Calculated properties

Mn2Fe7 (P-3m1) by r²SCAN → enthalpy of formation 0.1 eV per atom
Zr2Co2Zn (P4/mbm), (310) face by r²SCAN → vacuum work function 3.9 eV
MoTe (P6_3/m) by r²SCAN → net spin moment 0.0 Bohr magnetons per atom
chalcopyrite CuGaSe2 by GW (G0W0@HSE06) → calculated energy gap 1.3 eV [observed: band gap 1.7 eV (chalcopyrite)]
RbMo3S3 (P63/m) by r²SCAN → net spin moment 0.0 Bohr magnetons per atom
Ba2Sr(CO3)3 (P6_3mc), (11-26) face by r²SCAN → surface energy per unit area 0.6 J/m²
RbPb2F5 (I4/mcm) by r2SCAN+rVV10 → D_calc 6.74 g/cc, ΔE vs. competing phases 62 meV/atom, atomization energy per atom 4.03 eV per atom
Ni2RhP (Cmcm) by r²SCAN → enthalpy of formation -0.5 eV per atom